Calculated properties

When rhombohedral silver hydrogen fluoride (AgHF2) (space group R-3m, rhombohedral) (cell parameters taken from NaHF2) is calculated with PBEsol (remark: doubtful), the total (electronic + ionic) dielectric constant is 5.

We ran revPBE on orthorhombic MgCd3Se4 (space group Amm2, orthorhombic) (-1.5% [100] uniaxial strain) and found that its mh* (harmonic average over directions) is 0.257 m_0, its E_strain is 0.946 meV per atom and its uniaxial stress (tension positive) is -0.652 GPa.

When rhombohedral TaNbCSi (space group R3m, rhombohedral) is calculated with r²SCAN, the electronic DOS in a window of about ±0.2 eV centered on the Fermi energy is 0.641 states/eV per atom and the average electron speed at the Fermi level is 5.020 10⁵ m/s.

We ran LDA on tetragonal Nb2Ti3N5 (space group I4/mmm, tetragonal) (+1% [100] uniaxial strain) and found that its electronic DOS in a window of about ±0.2 eV centered on the Fermi energy is 0.429 states/eV per atom, its E_strain is 1.358 meV per atom and its uniaxial stress (tension positive) is 4.393 GPa.

We ran PBE+D3(BJ) on orthorhombic BiVTe4 (space group Pmn21, orthorhombic) and found that its calculated density is 7.464 g/cm³, its average nearest-neighbor distance ⟨dNN⟩ is 2.751 Å, its unit-cell parameter a is 3.735 Å, its lattice parameter b is 7.603 Å, its lattice constant c is 12.07 Å and its mean bond length between the V site and its 6 nearest neighbours is 2.704 Å.

When trigonal WZrS3Se (space group P3m1, trigonal) ((0001) biaxial strain, ε = -1.2%) is calculated with LDA (remark: doubtful), the electronic DOS in a window of about ±0.2 eV centered on the Fermi energy is 0.195 states/eV per atom.

When hexagonal SiGe (space group P63/mmc, hexagonal) is calculated with Tersoff (force field), the average volume per atom is 21 Å³/atom.

We ran PBEsol on trigonal MgZnO2 (space group P3m1, trigonal) (-3% equibiaxial strain in (10-10), other strain components zero) and found that its lowest ω_opt(Γ) (< 0 if imaginary) is 86.55 cm-1, its orientationally averaged electronic relative permittivity εr,∞ is 4.032 and its orientationally averaged refractive index in the long-wavelength limit is 2.008.

When a two-dimensional crystal of BiSbSTe2 is calculated with PBE, the calculated smallest direct gap is 0.963 eV.

We ran PET-OMat-S (machine-learned potential) on trigonal Ag2Al3 (space group P-3m1, trigonal) and found that its average volume per atom is 18 Å³/atom.

We ran PBEsol on cubic GaAlO3 (space group Pm-3m, cubic) and found that its electronic DOS in a window of about ±0.2 eV centered on the Fermi energy is 0.428 states/eV per atom.

When trigonal Co2Cu7P3 (space group P-3c1, trigonal) is calculated with PBE, the largest atomic spin magnetic moment is 0.000 μ_B.